Calculated properties

EuNiSi3 (I4mm) | r2SCAN meta-GGA | maximum local magnetic moment: 6.66 μ_B | volume magnetization μ0M: 0.96 T | magnitude of the spin polarisation P at the Fermi energy: 30 % | energy advantage of parallel spin alignment over the best alternative arrangement: 5 meV per magnetic atom
NbCd8Zn7Si16P32 (I-4, tetragonal) | r2SCAN meta-GGA (remark: the magnetic order is undecided) | maximum local magnetic moment: 0.47 μ_B | volume magnetization μ0M: 0.01 T | energy advantage of parallel spin alignment over the best alternative arrangement: 0.0 meV per magnetic atom
Fe2Co3Si (Cmmm, orthorhombic) | r2SCAN meta-GGA | maximum local magnetic moment: 3.11 μ_B | volume magnetization μ0M: 1.86 T | magnitude of the spin polarisation P at the Fermi energy: 2 % | energy advantage of parallel spin alignment over the best alternative arrangement: 165 meV per magnetic atom
Nb2VSe4 (C2/m, monoclinic) | r²SCAN+rVV10 | maximum local magnetic moment: 2.08 μ_B | volume magnetization μ0M: 0.00 T | magnitude of the spin polarisation P at the Fermi energy: 0.00 % | energy advantage of parallel spin alignment over the best alternative arrangement: -37 meV per magnetic atom
Hf5Al3 (P6_3/mcm, hexagonal) | r2SCAN meta-GGA (remark: the magnetic order is undecided) | maximum local magnetic moment: 0.11 μ_B | volume magnetization μ0M: 0.04 T | magnitude of the spin polarisation P at the Fermi energy: 4 % | energy advantage of parallel spin alignment over the best alternative arrangement: 2 meV per magnetic atom
InRu2O6 (P321, trigonal) | r2SCAN meta-GGA | maximum local magnetic moment: 1.21 μ_B | volume magnetization μ0M: 0.00 T | magnitude of the spin polarisation P at the Fermi energy: 0.00 % | energy advantage of parallel spin alignment over the best alternative arrangement: -79 meV per magnetic atom
Ce3Cr2N6 (I4/mmm) | r2SCAN meta-GGA | maximum local magnetic moment: 1.63 μ_B | volume magnetization μ0M: 0.00 T | magnitude of the spin polarisation P at the Fermi energy: 0.00 % | energy advantage of parallel spin alignment over the best alternative arrangement: -5 meV per magnetic atom
Cu8Ga7RuO16 (P1, triclinic) | r2SCAN meta-GGA | maximum local magnetic moment: 1.38 μ_B | volume magnetization μ0M: 0.09 T